Simulation summary

When BiSrO3 (space group R3, no. 146) is calculated with DFT (PBEsol), the C44 is 39.97 GPa, the ν_VRH is 0.326, the polycrystalline longitudinal sound velocity is 4.506 km s⁻¹, the isotropic aggregate VS is 2.289 km s⁻¹ and the ΘD (elastic) is 301.0 K.
When a neutral interstitial C atom in AuMgBa (space group P-6m2, no. 187) (24-atom supercell) is calculated with r2SCAN meta-GGA, the near-Fermi-level density of states (DOS, window half-width ≈ 0.4 eV) is 0.618 states/eV per atom.
When F substituting for S in 2H-NbS2 (space group P63/mmc) (1 in 16) is calculated with r2SCAN+rVV10 (remark: doubtful: the cells may differ in a second way, such as a distortion that only some of them made, so their differences needn't come from the stated change), the near-Fermi-level density of states (DOS, window half-width ≈ 0.4 eV) is 0.576 states/eV per atom.
When NaICl2 (space group P63/mmc, no. 194) is calculated with LAK (remark: doubtful: it includes the strain energy of another functional's geometry), the ΔHf is -1.25 eV/atom.
We ran DFT-LDA on neutral In on the Na site (site 1 of 2) in BiInNa2I6 (space group R3, no. 146) (relative to the pure elements, supercell of 40 atoms) (remark: doubtful: it includes the strain energy of another functional's geometry) and found that its E_f is 1.82 eV.
We ran r2SCAN meta-GGA on a substitutional Hf impurity at the Fe site in Pt3Fe (space group P4/mmm, no. 123) (substitution level 1/8) and found that its near-Fermi-level density of states (DOS, window half-width ≈ 0.4 eV) is 0.678 states/eV per atom, its spin polarisation in the vicinity of the Fermi level is -2.18 %, its total spin moment ms of the cell is 5.272 μB and its highest spin magnetic moment among all atomic sites is 3.644 μB.
When TlHgRbCl6 (space group P312, no. 149) is calculated with DFT (PBEsol), the bulk modulus B is 15 GPa.
When the (110) surface of W4Pt5Cu (space group P4/mmm) (7.7 Å film) is calculated with r2SCAN+SOC, the vacuum work function is 4.85 eV.
When a slab cut parallel to the (100) plane of SnAg2 (around 7 angstroms thick, outermost tin swapped out for indium) is calculated with r2SCAN meta-GGA (remark: doubtful), the near-Fermi-level density of states (DOS, window half-width ≈ 0.2 eV) is 0.398 states/eV per atom.
We ran r2SCAN meta-GGA on Ga3Ni12V (space group P4/mmm, no. 123) (remark: doubtful) and found that its Hill shear modulus is 100.2 GPa, its VRH-averaged elastic modulus E is 259.8 GPa, its C11 is 298.7 GPa, its C12 is 167.6 GPa, its C13 is 172.5 GPa and its C33 is 290.8 GPa.
When a substitutional vanadium impurity at the S site in CrRbS2O8 (space group P-3, no. 147) (substitution level 1/6) is calculated with mBEEF, the total spin moment ms of the cell is 8 μB and the highest spin magnetic moment among all atomic sites is 2.686 μB.
When Al2Ga3P3Sb2 (space group R3m, no. 160) is calculated with PET-OMAD-S (machine-learned potential), the Hill shear modulus is 33.10 GPa, the VRH-averaged elastic modulus E is 84.92 GPa, the C11 is 110.0 GPa, the C12 is 42.47 GPa, the C13 is 38.18 GPa and the C33 is 129.8 GPa.
When the (0 1 0) TlK2Br3 surface (space group Immm, no. 71) (13.1 Å slab) is calculated with HSE06 hybrid DFT, the calculated band-gap energy is 4.83 eV.
We ran BEEF-vdW on Ga4Cu16Sc3Gd (space group P-43m, no. 215) and found that its calculated band-gap energy is 0.00 eV.
We ran r2SCAN meta-GGA on InCo2Y (space group Pmma, no. 51) and found that its near-Fermi-level density of states (DOS, window half-width ≈ 0.2 eV) is 0.658 states/eV per atom, its spin polarisation in the vicinity of the Fermi level is -30.36 % and its highest spin magnetic moment among all atomic sites is 1.896 μB.
When the neutral Si vacancy (next to 3 Rh, 1 Si and 5 Y) in RhY3Si3 (space group P-1, no. 2) (relative to the pure elements, supercell of 28 atoms) is calculated with HSE06 hybrid DFT (remark: doubtful: it includes the strain energy of another functional's geometry), the E_f is 2.66 eV.
When GaInCuAgSe2Te2 (space group C2, no. 5) is calculated with HSE06 hybrid DFT, the volume is 27.9 A^3/atom.
We ran DFT (PBEsol) on PtRhScY (space group P4mm, no. 99) (remark: doubtful) and found that its near-Fermi-level density of states (DOS, window half-width ≈ 0.2 eV) is 0.488 states/eV per atom and its average electron speed at the Fermi level is 5.624 10⁵ m/s.
We ran LDA (VWN) on a substitutional Au impurity at the Zn site (next to 8 Mg and 4 Zn) in ordered Mg0.625Zn0.375 (space group C2/m, no. 12) (substitution level 1/12) (remark: doubtful) and found that its near-Fermi-level density of states (DOS, window half-width ≈ 0.4 eV) is 0.323 states/eV per atom.
We ran r2SCAN meta-GGA on a substitutional Ag impurity at the Si site in stannite HgCu2SiTe4 (space group I-42m, no. 121) (substitution level 1/5) and found that its cell parameter a is 6.132 Å, its length of lattice vector c is 11.98 Å, its average bond length at the dopant site (4 nearest neighbors) is 2.714 Å and its ΔV/V (per-atom volumes) is 0.561 %.
We ran MACE-MPA-0 (machine-learned potential) on ThCr2Si2-type Ru2BaAs2 and found that its ΔHf is -0.71 eV/atom.
We ran r2SCAN meta-GGA on the (11-20) Cu2AgRu surface (space group P3m1, no. 156) (5.3 Å slab) and found that its near-Fermi-level density of states (DOS, window half-width ≈ 0.2 eV) is 0.569 states/eV per atom, its spin polarisation in the vicinity of the Fermi level is 7.98 % and its highest spin magnetic moment among all atomic sites is 0.392 μB.
When a 2D slab of WSTe (space group Pmma, no. 51) (2L) is calculated with HSE06+D3, the calculated lowest direct band-gap energy E_dir is 1.691 eV.
We ran r2SCAN meta-GGA on Cu substituting for Hg (site 1 of 3) in Cd5Hg3Te8 (space group Cm) (1 in 6) and found that its cell parameter a is 30.28 Å, its cell length b is 4.588 Å, its length of lattice vector c is 7.984 Å, its average bond length at the dopant site (4 nearest neighbors) is 2.601 Å and its ΔV/V (per-atom volumes) is -2.354 %.